Calculated properties

| Compound | Symmetry | Case | Functional | Remark | Result |
|---|---|---|---|---|---|
| F-covered amorphous SiO₂ (4.1 F atoms/nm²) | - | ligand transfer F* + Ga(CH3)3 → CH3* + GaF(CH3)2, which hands CH3 to a top Si atom (originally bonded to 3 O and 1 F), lateral cell area of 1.45 nm² | transition-state theory on r²SCAN+rVV10 | this method missed its lab check on barriers; one patch of a glass that a learned potential made; the surface is metastable, as it has a lower form | log10 of the rate of crossing the barrier in s⁻¹ (from the gas at 1 Torr, per free site, 150 °C) -10.5; log10 of the rate of crossing the barrier in s⁻¹ (from the gas at 1 Torr, per free site, 250 °C) -8.7; log10 of the rate of crossing the barrier in s⁻¹ (from the gas at 1 Torr, per free site, 350 °C) -7.5; log10 of the rate constant of crossing the barrier in s⁻¹ (from the adsorbed state, 150 °C) -5.5; log10 of the rate constant of crossing the barrier in s⁻¹ (from the adsorbed state, 250 °C) -2.5; log10 of the rate constant of crossing the barrier in s⁻¹ (from the adsorbed state, 350 °C) -0.4 |
| wurtzite-structure AlN containing 12.5 at.% zinc and 12.5 at.% germanium relative to total cations | - | stress-free, Al₃₆Zn₆Ge₆N₄₈ SQS supercell, one configuration | HSE06 on r²SCAN+rVV10 geometries | this method missed its lab check | calculated band gap (counting any defect levels) 3.42 eV |
| dissociation of adsorbed HCOOH to adsorbed HCOO and H on Ir(111) with 1.9 preadsorbed acetylacetonate ligands per nm² | - | 1.61 nm² cell, acac: acetylacetonate | harmonic transition-state theory on r²SCAN+rVV10//rev-vdW-DF2 | the same calculation in rev-vdW-DF2 missed its lab check on clean surfaces' barriers; any barrier to entering the layer is left out | log10 of the reaction probability per collision from the gas (300 °C, if the layer doesn't block it) 0.0 |
| Ru(0001) with one fcc-bound H atom per top-layer Ru atom | - | C atom (bonded to H and C, and to 2 Ru of the surface) of intact adsorbed C2H2, adsorption density 0.99 nm⁻² | r²SCAN ΔSCF on r²SCAN+rVV10 geometries | not checked against measurements; at best metastable, as a reacted form is lower; a bond of the surface opens | core-level C 1s binding-energy shift (relative to C bonded to H and C in gaseous C2H2, after adding the adsorbate-free surface's work function) -2.76 eV; initial-state part of the C 1s shift (relative to C bonded to H and C in gaseous C2H2, after adding the adsorbate-free surface's work function) 1.56 eV; final-state (screening) part of the C 1s shift (relative to C bonded to H and C in gaseous C2H2, after adding the adsorbate-free surface's work function) -4.32 eV |
| the gas-phase abstraction Zn(C2H5)2 + NH2 → Zn(C2H4)(C2H5) + NH3 | - | - | ωB97M-V//ωB97X-D3(BJ) | - | Eckart tunneling factor at the highest transition state (100 °C) 1; Eckart tunneling factor at the highest transition state (200 °C) 1; Eckart tunneling factor at the highest transition state (300 °C) 1; Eckart tunneling factor at the highest transition state (400 °C) 1 |
| cubic RuSi | Pm3̄m, No. 221 | vacancy-mediated aluminum diffusion, on the Si sublattice, in a pair with one Si vacancy | RPBE on r²SCAN geometries | the same calculation in r2SCAN missed its lab check | activation energy of diffusion at a fixed vacancy concentration 2.41 eV |
| HfO₂:Na (6.25 cat%) in the monoclinic P21/c phase with compensating V_O on 4.69% of sites | - | stress-free, Hf₃₀Na₂O₆₁ SQS supercell, one configuration | DFT (PBEsol) | not checked against measurements | energy relative to the polar Pca21 phase -47.5 meV per formula unit |
| GaMe3 adsorbed on Si(100)-(2×1), with one Br on each dimer atom | - | coverage 0.85 per nm², intact | r²SCAN+rVV10 | at best metastable, as a reacted form is lower in r2SCAN+rVV10 | shortest nonbonded distance from adsorbate Ga to surface Br 3.20 Å; largest change in Ga-C bond length on adsorption 0.011 Å |
| TaAl3 | I4/mmm | D022 structure, under a constant hydrostatic pressure of 8 GPa, in shear on (001) along [010], other stresses relaxed, stress and strain counted from the hydrostatic state | DFT (PBEsol) | past the first instability in r2SCAN | true shear stress (at 24.5% shear strain) 21.2 GPa; true shear stress (at 28% shear strain) 21.8 GPa; true shear stress (at 29.8% shear strain) 21.6 GPa; true shear stress (at 30.6% shear strain) 21.5 GPa; true shear stress (at 31.5% shear strain) 20.6 GPa |
| freestanding (001)-oriented Hf₀.₅Zr₀.₅O₂ thin film 6 cation layers thick, cut from the ferroelectric orthorhombic Pca2_1 phase | - | polarization along c, alternating Hf and Zr planes, 1×2 surface cell, 2 × (OH⁻ on +P, H⁺ on −P), 1 Ca on Hf sites and 1 O vacancy per 53 Å² cell, dopants in the surface cation layer on the −P side | r²SCAN+rVV10 | not checked against measurements | mean effective coordination number of Ca 4.8; mean bond length of Ca 2.352 Å; mean Bader charge of Ca 1.62 e; shortest distance from Ca to O vacancy 1.72 Å; mean change in the bond vectors far from the dopants 0.01 Å |
| amorphous oxide of Ga and Zn in the atomic ratio 1:1 | - | O atom (neighbours Ga at 1.81 Å (which has 4 O), Ga at 1.85 Å (4 O), Zn at 1.98 Å (5 O)), no defects, quench #1, broadening = 1 eV, energy calibrated to expt. ZnO peak | LAK with a full core hole on r²SCAN geometries | such values missed their lab check; a learned potential made the glass | onset of the O K-edge absorption (where the cross-section reaches 0.25 Mb) 532.45 eV; centroid of the O K-edge absorption (over 528 to 548 eV) 538.68 eV; peak energy of the O K-edge absorption (1st of 2 peaks) 536.7 eV; peak energy of the O K-edge absorption (2nd of 2 peaks) 540.5 eV |
| InP (F-43m) with Hf replacing 3.12% of the In atoms (6.1×10²⁰ cm⁻³) | - | ordered neutral dopants, r2SCAN+rVV10 lattice parameters of the pristine host, spin-orbit coupling neglected | LAK on r²SCAN geometries | not checked against measurements; one dopant per cell can't show mixed charge states; dopant states pin the Fermi level, so the carrier count is an estimate | number of free electrons per dopant 0.03 |
| bare (110) surface of GaAs | - | etch step ClF3(g) → ClF (on 1 As) + 2 F (each on 1 Ga) (ClF3 breaking its Cl-F bond), periodic slab with a lateral area of 1.35 nm² | HSE06-D3(BJ)//r²SCAN+rVV10 | a lower product lies off this path; its k-points omit Γ, so the gap may be too wide | calculated gap of the thin slab with its surface states (with the products adsorbed) 0.80 eV |
| tetragonal Al₂SbAs | P4̄m2, No. 115 | aluminum-site erbium, ordered phase of the alloy | HSE06 hybrid DFT | - | only stable charge 0.00 e |
| gaseous GeI4 | - | - | ωB97X-D3(BJ) | - | dipole moment 0.00 D |
| bare TiN(100) | - | C atom (in C2H5; bonded to 2 H and C, and to Ti of the surface; one of 2 alike) of the adsorbed product of the step ZnEt* → Zn* + Et* (earlier: ZnEt2 dissociates at its bond to Et), coverage 0.86 per nm² | RPBE ΔSCF on r²SCAN+rVV10 geometries | its lab check passed, but had no case like this; the product may have lower forms | core-level C 1s binding energy (from the Fermi level, calibrated to one measured line) 283.29 eV |